Task: estimate the DD-r²SCAN result for the lithium–tin complex (Li$_{Zn}$–Sn$_{In}$) in InGaZnO$_{4}$ (indium gallium zinc oxide) (P2/m) (cation-ordered supercell, global-minimum configuration found per charge state) (remark: the pair may not be bound; the supercell may bias an open shell's anisotropy; not checked against measurements).
Answer: rate of change of the formation energy with equibiaxial tensile strain in (001), charge +1, Fermi level at the top of the valence band 81 meV/% and strain coefficient of the formation energy for uniaxial stress along [100], tension positive, charge state q = +1, E$_{F}$ = VBM 21 meV/%

Q: What does r2SCAN give for a cobalt interstitial (Co$_{i}$) in monoclinic hafnium(IV) oxide (P2$_{1}$/c) (lowest-energy configuration for each charge state) (remark: the supercell may bias an open shell's anisotropy; not checked against measurements)?
A: The rate of change of the formation energy with equibiaxial tensile strain in (001), charge +3, Fermi level at the top of the valence band is -106 meV/% and the strain coefficient of the formation energy for uniaxial stress along [100], tension positive, charge state q = +3, E$_{F}$ = VBM is 4 meV/%.

Task: estimate the DD-r²SCAN result for aluminum-site magnesium (Mg$_{Al}$) in θ-aluminum(III) oxide (C2/m) (lowest-energy configuration for each charge state) (remark: the supercell may bias an open shell's anisotropy; not checked against measurements).
Answer: rate of change of the formation energy with equibiaxial tensile strain in (001), charge +1, Fermi level at the top of the valence band -152 meV/% and strain coefficient of the formation energy for uniaxial stress along [100], tension positive, charge state q = +1, E$_{F}$ = VBM -32 meV/%